Simulation summary

DFT (r2SCAN) predicts that Sc2Re3Al (P63/mmc) has an E_form of -0.44 eV atom⁻¹.

r²SCAN+rVV10 predicts that Tl2SnTe2 (Cm) has an E_form of -0.29 eV atom⁻¹.

r²SCAN+rVV10 predicts that barium hexafluorohafnate (BaHfF6) (Cmme) has an E_form of -4.22 eV atom⁻¹.

DFT (r2SCAN) gives UNi4B2 (P42/mnm) an E_form of -0.31 eV atom⁻¹.

DFT-PBE predicts that Na4WO5 (C2/c) has an E_form of -1.97 eV atom⁻¹.

DFT (r2SCAN) gives YRhB2 (Pnma) (non-spin-polarized) an E_form of -0.78 eV atom⁻¹.

DFT (r2SCAN) gives AgH3SO5 (P1) an E_form of -1.06 eV atom⁻¹.

DFT (r2SCAN) gives ThNi3Pd2 (Cmmm) an E_form of -0.45 eV atom⁻¹.

DFT (r2SCAN) predicts that TlSrFe4O7 (R3m) has an E_form of -1.73 eV atom⁻¹.

DFT (r2SCAN) predicts that FeCo2Ni (Fm-3m) has an E_form of -0.02 eV atom⁻¹.

r²SCAN+U predicts that CrBrCl (I41md) has an E_form of -1.16 eV atom⁻¹.

DFT (r2SCAN) gives Ti3Fe4Al (I4/mmm) an E_form of -0.25 eV atom⁻¹.

DFT (r2SCAN) predicts that Na2AgAuS2 (C2/c) has an E_form of -0.77 eV atom⁻¹.

r²SCAN+rVV10 gives BeHCl (C2221) an E_form of -0.87 eV atom⁻¹.

DFT (r2SCAN) predicts that MnFeCoIr (F-43m) has an E_form of -0.25 eV atom⁻¹.

DFT (r2SCAN) predicts that CuGaBr4 (I-4) has an E_form of -0.78 eV atom⁻¹.

r²SCAN+rVV10 predicts that chalcopyrite InGaP2 (I-42d) has an E_form of -0.42 eV atom⁻¹.

DFT (r2SCAN) predicts that MnPd7 (Fm-3m) has an E_form of -0.20 eV atom⁻¹.

DFT (r2SCAN) predicts that CuZn2AlSe4 (I-4) has an E_form of -0.80 eV atom⁻¹.

HSEsol gives SrMg2Bi2 (P-3m1) an E_form of -0.75 eV atom⁻¹.

DFT-PBE predicts that La2Ni9B6 (R-3m) has an E_form of -0.33 eV atom⁻¹.

DFT (r2SCAN) gives W3Ni3SiP2 (P-62m) an E_form of -0.34 eV atom⁻¹.

DFT (r2SCAN) gives Sr3FeMoO7 (I4mm) an E_form of -2.64 eV atom⁻¹.

DFT (r2SCAN) gives CsCu2VSe4 (Pma2) an E_form of -0.84 eV atom⁻¹.

DFT (r2SCAN) gives PdRh2TiTe6 (P-31c) an E_form of -0.52 eV atom⁻¹.

r²SCAN+rVV10 predicts that Mg3Bi7 (R-3m) has an E_form of -0.10 eV atom⁻¹.

DFT-PBE gives AgCuS4 (P21/c) an E_form of -0.04 eV atom⁻¹.

DFT (r2SCAN) predicts that ScVNi2Sb2 (I-42d) has an E_form of -0.58 eV atom⁻¹.

DFT (r2SCAN) gives CoTcSb2O6 (R3) an E_form of -1.40 eV atom⁻¹.

r²SCAN+rVV10 predicts that thallium bismuth selenide (TlBiSe2) (R-3m) has an E_form of -0.44 eV atom⁻¹.

r²SCAN+rVV10 predicts that Al(SeO3)Br·6H2O (R3c) has an E_form of -1.24 eV atom⁻¹.

DFT (r2SCAN) gives LuRhB (I41md) an E_form of -0.66 eV atom⁻¹.